| Formula | Case | Method | ⟨ε^S⟩, static relative permittivity | Minimum principal value of the static relative permittivity tensor at fixed strain | Median principal value of the static relative permittivity tensor, constant strain | Maximum principal static dielectric constant, strain-clamped |
|---|---|---|---|---|---|---|
| m-phase Hf₀.₅Zr₀.₅O₂ (P21/c) containing germanium at 3.12% and titanium at 3.12% of all cations | stress-free, one quasi-random Hf15Zr15GeTiO64 cell | GGA-PBEsol | 20.1 | 16.5 | 20.6 | 23.3 |